Q: What does HISS+SOC give for CuAgRhI6 in R3, #146 (remark: doubtful: it includes the strain energy of another functional's geometry)?
A: The mixing energy relative to Cu2RhI6 and Ag2RhI6 in the R-3 structure is 3.491 meV per atom.